With DSH, we obtain for LiAg2Ga3O6 (space group C2/m) a calculated band gap of 3.38 eV. With DFT-LDA, we obtain for ScSbO4 (space group Cmmm) a calculated band gap of 1.36 eV. When unstrained Sn (I41/amd) is measured, the band gap is 0 eV (a metal, no gap). Calculations on white tin (tin) (under uniaxial strain of -0.5% in the [001] direction) with DFT-LDA yield a calculated band gap of 0.00 eV. With TASK, we obtain for K3H2F (space group P-3m1) a calculated band gap of 6.70 eV. Experimentally, MnTe (P63/mmc) has a band gap of 1.3 eV (approximate). Calculations on manganese telluride (MnTe) (space group I-4m2) with DD-r2SCANH yield a calculated band gap of 2.99 eV. With revM06, we obtain for TeSe2 (space group R-3m) (remark: doubtful) a calculated band gap of 1.43 eV. With HSE06 hybrid DFT, we obtain for CdTlNaSe2 (space group C2/m) (lattice parameters set to NaTlCdTe2 values) a calculated band gap of 1.68 eV. Measurements on unstrained BeO (P63mc) find a band gap of 10.59 eV (ground-state structure, not zinc-blende; at Γ). Calculations on wurtzite beryllium oxide ((10-10) in-plane biaxial strain of +2%, no out-of-plane cell relaxation) with DD-RSH-CAM yield a calculated band gap of 11.42 eV. With r2SCAN+rVV10, we obtain for Zn2CdMg2Se5 (space group I-4m2) a calculated band gap of 1.93 eV. Calculations on Ca2PdAu (space group Fm-3m) (+1% biaxial strain in the (110) plane, other dimensions held) with r2SCAN meta-GGA yield a calculated band gap of 0.00 eV. With HSE06 hybrid DFT, we obtain for Sc3Ir2Cu (space group P4/mmm) a calculated band gap of 0.00 eV. With HSE06 hybrid DFT, we obtain for Cd2LaCa (space group Fm-3m) a calculated band gap of 0.00 eV. Calculations on MgZn2SSeTe (space group P1) with r2SCANh yield a calculated band gap of 2.38 eV. Calculations on SnGeSi4 (space group P3m1) (at 2 GPa) with HSE06 hybrid DFT yield a calculated band gap of 0.65 eV. Calculations on C2CdN2S2 (space group P2_1/c) with r2SCAN meta-GGA yield a calculated band gap of 3.40 eV. Calculations on LaCo3Pd2 (space group Cmmm) (-3% uniaxial strain along [010], other dimensions held) with GGA-PBEsol yield a calculated band gap of 0.00 eV.